Calculated properties

NbV2Si6 (C222) was studied in hybrid DFT (HSE06), where its formation enthalpy equals -0.5 eV per atom. Within r²SCAN+SOC, Mg2Cd2HgSe5 (Imm2) is found to have a formation enthalpy of -0.9 eV per atom. Within hybrid DFT (HSE06), ZrTiZn2Cu2In2 (P-4m2) is found to have a formation enthalpy of -0.1 eV per atom. Within hybrid DFT (HSE06), Ba2Sb (Fm-3m) is found to have a formation enthalpy of -1.0 eV per atom. Within AM05, Ba2CdCaSe4 (P2/m) is found to have a formation enthalpy of -1.6 eV per atom. La3ScS4 (Cmmm) was studied in PET-OMAD-S (machine-learned potential), where its formation enthalpy equals -2.0 eV per atom. Within DFT (PBEsol), In2GaAs3 (I-4m2) is found to have a formation enthalpy of -0.2 eV per atom. Pb2OSe (I-42d) was studied in hybrid DFT (HSE06), where its formation enthalpy equals -0.6 eV per atom.